According to r2SCAN+rVV10, a surface Ti atom (bonded to 6 O, and to O of the adsorbate; 3.9 Å below the adsorbate-free surface's top heavy atom) beside adsorbed atomic O on surface-hydroxylated anatase TiO2(001) (4.7 OH_t/nm²) (coverage 0.78 per nm²) (remark: the real surface's full reconstruction is left out; a bond of the surface opens) has a minimum bond distance r_min(Ti–O) of 1.93 Å, a d_max(Ti–O) of 2.08 Å and a Ti–O bond length to the adsorbate of 2.13 Å.